Simulation summary

| Compound | System | Functional | Remark | Lowest segregation energy, referenced to a substitutional site in bulk CuAl2 (negative values favour segregation) [eV] |
|---|---|---|---|---|
| S substituting for Al at the Σ5 (310)[001] symmetric tilt grain boundary in θ-CuAl2 | one solute atom per 0.91 nm² | RPBE | not checked against measurements | -0.96 |